Simulation summary

With DFT (PBEsol), we obtain for a neutral W vacancy in WPt6In [P4/mmm] (32-atom cell) a D(E) averaged from about 0.4 eV below to about 0.4 eV above E_F of 0.551 states/eV per atom.
With HISS, we obtain for Li on the Pd site (next to 6 Co and 6 Pd) in Pd₃Co₃Fe₂ [P3m1] (16.7% Li) a D(E) averaged from about 0.4 eV below to about 0.4 eV above E_F of 0.296 states/eV per atom, a spin polarisation of the electronic states near the Fermi level of -31.85 %, a total magnetic moment per cell of 26.92 Bohr magnetons and a largest atomic spin magnetic moment of 3.476 Bohr magnetons.